formula & symmetry & case & functional & remark & result \\
\hline
Ba3Fe2SnO9 & P4/mmm & Cr substituting for Fe, 1 in 4 & hybrid DFT (HSE06) & - & DOS near EF (about ±0.4 eV) 0.102 states/eV per atom; spin polarization near the Fermi level 59.12 %; total spin magnetic moment of the cell 14 μB; largest atomic spin magnetic moment 4.066 μB \\
Ge₁₀Si₅C & P1 & - & HISS & doubtful: the average over energy may be far from the value at the Fermi level itself, and can even change the other way & DOS near EF (about ±0.4 eV) 0.020 states/eV per atom \\
Pt₃TeS₂Se₃ & P3m1 & V_Pt⁰ center (next to 3 Se and 3 Te), 36-atom cell & DFT-PBEsol & - & DOS near EF (about ±0.4 eV) 0.289 states/eV per atom \\
Sc₄IrNi₂Zn & R3̄m & Zn_Ir⁰ center, 32-atom cell & AM05 & - & DOS near EF (about ±0.4 eV) 0.707 states/eV per atom \\
TaNbN2 & P321 & - & hybrid DFT (HSE06) & - & DOS near EF (about ±0.4 eV) 0.086 states/eV per atom \\
HfMn₂Pt₉ & P4/mmm & Ag_Pt center (site 4 of 4), 11.1% Ag & DFT (r2SCAN) & - & DOS near EF (about ±0.4 eV) 0.544 states/eV per atom; spin polarization near the Fermi level 18.95 %; total spin magnetic moment of the cell 9.211 μB; largest atomic spin magnetic moment 4.218 μB \\
Rb₂AcOsO₆ & Fm3̄m & Ba_Rb center, 1 in 8 & DFT-PBEsol & - & DOS near EF (about ±0.4 eV) 0.525 states/eV per atom \\
Sr₃Hg₂Sn₂ & Immm & - & DFT (r2SCAN) & - & DOS near EF (about ±0.4 eV) 0.437 states/eV per atom \\
PtNiCuAl & Pmmm & Fe_Ni center, 1 in 8 & DFT (r2SCAN) & - & DOS near EF (about ±0.4 eV) 0.347 states/eV per atom; spin polarization near the Fermi level -18.82 %; total spin magnetic moment of the cell 2.709 μB; largest atomic spin magnetic moment 2.885 μB \\
Rh₃Zn & P6₃/mmc & V_Zn⁰ center, 24-atom cell & hybrid DFT (HSE06) & - & DOS near EF (about ±0.4 eV) 0.682 states/eV per atom \\
Sc12CuIn3 & P4/mmm & Cd substituting for In (site 1 of 2), 1 in 6 & DFT (r2SCAN) & - & DOS near EF (about ±0.4 eV) 0.958 states/eV per atom; total spin magnetic moment of the cell 11.07 μB; largest atomic spin magnetic moment 0.519 μB \\
Ti₉NbZn₂ & P4/mmm & V_Ti⁰ center (site 2 of 4), 24-atom cell & hybrid DFT (HSE06) & doubtful: the average over energy may be far from the value at the Fermi level itself, and can even change the other way & DOS near EF (about ±0.4 eV) 0.938 states/eV per atom \\